First-principles data

1. SbAsP6 (space group Pm, No. 6): RPA@r2SCAN (remark: doubtful: it includes the strain energy of another functional's geometry) formation energy referenced to the R3m phases of AsP3 and SbP3 4.451 meV/atom